Simulation summary

* a shorted capacitor of polar (Pca21) HfO2 (001) between Si-ended WSi2(001) electrodes, 8 cation planes thick, tetragonal WSi2 strained to fit the film, abrupt single-domain model, polarization counted from cubic fluorite: PBEsol with a finer k-mesh on r2SCAN+rVV10 geometries (remark: the same calculation in r2SCAN+rVV10 missed its lab check; includes any change in the interface's bonding) change in electron Schottky barrier height on polarization reversal (P away from minus toward the electrode) -0.62 eV
* orthorhombic (Pca2_1) Hf0.5Zr0.5O2(001) ferroelectric capacitor with Ti-terminated TiN(111) electrodes at zero bias, 8 cation planes thick, ordered alloy, rock-salt TiN strained to fit the film, abrupt single-domain model, polarization counted from cubic fluorite, with 1 O added for each outermost cation at its top interface, at the bottom electrode: PBEsol with a finer k-mesh on r2SCAN+rVV10 geometries (remark: the same calculation in r2SCAN+rVV10 missed its lab check; a band edge is near the Fermi level in r2SCAN+rVV10, so carriers may spill into the film; includes any change in the interface's bonding) change in electron Schottky barrier height on polarization reversal (P away from minus toward the electrode) 0.37 eV
* wurtzite-type AlN(0001) capacitor with N-terminated HfN(111) electrodes at zero bias, 8 cation planes thick, rock-salt HfN strained to fit the film, abrupt single-domain model: LDA on r2SCAN+rVV10 geometries (remark: the same calculation in r2SCAN+rVV10 missed its lab check; includes any change in the interface's bonding) change in electron Schottky barrier height on polarization reversal (P away from minus toward the electrode) -1.59 eV
* Ag(110)/w-AlN(0001)/Ag(110) capacitor in short circuit, 8 cation planes thick, fcc Ag strained to fit the film, abrupt single-domain model: TASK on r2SCAN+rVV10 geometries (remark: the same calculation in r2SCAN+rVV10 missed its lab check; the electrode is strained by up to 7.0%; an electrode reconstructed; includes any change in the interface's bonding) change in electron Schottky barrier height on polarization reversal (P away from minus toward the electrode) 1.61 eV
* tetragonal P4mm KNbO3(001) slab between two VN(001) contacts held at the same potential, 17 cation planes thick, ending in NbO2, rock-salt VN strained to fit the film, abrupt single-domain model: spin-polarized r2SCAN+rVV10 on geometries relaxed without spin (remark: the same calculation in r2SCAN+rVV10 missed its lab check; sensitive to the k-mesh; carriers spilled into the film in r2SCAN+rVV10, so barriers and fields reflect a pinned band edge, not the interface; includes any change in the interface's bonding) change in electron Schottky barrier height on polarization reversal (P away from minus toward the electrode) 0.02 eV
* Pt(111)/w-AlN(0001)/Pt(111) capacitor in short circuit, 10 cation planes thick, fcc Pt strained to fit the film, abrupt single-domain model: PBEsol on r2SCAN+rVV10 geometries (remark: the same calculation in r2SCAN+rVV10 missed its lab check; an electrode reconstructed; includes any change in the interface's bonding) change in electron Schottky barrier height on polarization reversal (P away from minus toward the electrode) -0.02 eV
* shorted FeCAP made of (111)-oriented Pca21 Hf0.5Zr0.5O2 and Ru(0001) electrodes, 6 cation planes thick, ordered alloy, hcp Ru strained to fit the film, abrupt single-domain model, polarization counted from cubic fluorite, with Si in place of all the outermost cations at its top interface, at the top electrode: TASK on r2SCAN+rVV10 geometries (remark: the same calculation in r2SCAN+rVV10 missed its lab check; includes any change in the interface's bonding) change in electron Schottky barrier height on polarization reversal (P away from minus toward the electrode) -0.64 eV
* shorted FeCAP made of (001)-oriented Pca21 ZrO2 and Ta(110) electrodes, 8 cation planes thick, bcc Ta strained to fit the film, abrupt single-domain model, polarization counted from cubic fluorite: PBEsol on r2SCAN+rVV10 geometries (remark: the same calculation in r2SCAN+rVV10 missed its lab check; includes any change in the interface's bonding) change in electron Schottky barrier height on polarization reversal (P away from minus toward the electrode) -0.16 eV
* a shorted capacitor of wurtzite Al0.67Sc0.33N (0001) between Pt(111) electrodes, 8 cation planes thick, ordered alloy with zigzag chains of the rarer cation, fcc Pt strained to fit the film, single domain, with 1 N added for each outermost cation at its top interface, at the bottom electrode: RPBE on r2SCAN+rVV10 geometries (remark: the same calculation in r2SCAN+rVV10 missed its lab check; an interface reacted; includes any change in the interface's bonding) change in electron Schottky barrier height on polarization reversal (P away from minus toward the electrode) -0.34 eV
* RuAl(001)/BaTiO3(001)/RuAl(001) capacitor (P4mm film, Ru-terminated electrodes) under short-circuit boundary conditions, 17 cation planes thick, ending in TiO2, CsCl-type RuAl strained to fit the film, abrupt single-domain model: TASK on r2SCAN+rVV10 geometries (remark: the same calculation in r2SCAN+rVV10 missed its lab check; the electrode is strained by up to 5.9%; carriers spilled into the film in r2SCAN+rVV10, so barriers and fields reflect a pinned band edge, not the interface; includes any change in the interface's bonding) change in electron Schottky barrier height on polarization reversal (P away from minus toward the electrode) 0.76 eV
* a shorted capacitor of tetragonal (P4mm) PbZr0.5Ti0.5O3 (001) between NbO2-ended SrNbO3(001) electrodes, 17 cation planes thick, ending in PbO, ordered alloy, cubic perovskite SrNbO3 strained to fit the film, abrupt single-domain model: spin-polarized r2SCAN+rVV10 on geometries relaxed without spin (remark: the same calculation in r2SCAN+rVV10 missed its lab check; sensitive to spin; carriers spilled into the film in r2SCAN+rVV10, so barriers and fields reflect a pinned band edge, not the interface; includes any change in the interface's bonding) change in electron Schottky barrier height on polarization reversal (P away from minus toward the electrode) 0.35 eV
* Au(001)/P4mm-KNbO3(001)/Au(001) junction in short circuit, 17 cation planes thick, ending in KO, fcc Au strained to fit the film, abrupt single-domain model: LDA on r2SCAN+rVV10 geometries (remark: the same calculation in r2SCAN+rVV10 missed its lab check; a band edge is near the Fermi level in r2SCAN+rVV10, so carriers may spill into the film; includes any change in the interface's bonding) change in electron Schottky barrier height on polarization reversal (P away from minus toward the electrode) 0.36 eV